compound	space group	system	functional	remark	electron effective mass [electron masses]
C16H6Cl2N4	P21/c	at 6 GPa	r²SCAN+D4	-	1.55
triclinic C6H6N4O2	No. 2	(100) biaxial strain, ε = -1%	HSE06+D3(BJ)	doubtful	2.67
tetragonal Ca4Ti3O10	No. 139	at p = 5 GPa	DFT-r2SCAN	-	0.62
cubic Y2CdS4	No. 227	keeping the Sc2CdS4 lattice	revTPSS	-	0.23